First-principles data

Formula, Space group, Theory, Remark, ΔEf [eV/atom]
Ba2ZnO2Cl2, C2/m, DFT-PBEsol, -, -2.3
tetragonal AlInAg2Se4, I-4, DFT-r2SCAN, -, -0.6
trigonal Pb9GdLa2, P-3m1, DFT-PBEsol, -, -0.5
hexagonal Co2NiSiGe, P-6m2, DFT (LDA), -, -0.4
rhombohedral InZnAsSe, R3m, TM, doubtful: the cell isn't fully relaxed, -0.3
orthorhombic AgPd, Pmma, DFT-HSE06, doubtful: it includes the strain energy of another functional's geometry, -0.1
orthorhombic Al3RhWTi, Amm2, DFT-r2SCAN, -, -0.5
cubic AlPtAuMg, F-43m, DFT-r2SCAN, -, -0.7
Ti3Fe2Zn, P4/mmm, SevenNet-l3i5 (machine-learned potential), -, -0.4
monoclinic Na2K2SiCN4, Cm, r2SCAN+D4, doubtful: it includes the strain energy of another functional's geometry, -0.4
monoclinic Cs3At2IBr3Cl3, Cm, DFT-PBEsol, -, -1.2
orthorhombic MoTi2Si, Ama2, r2SCAN+SOC, -, -0.5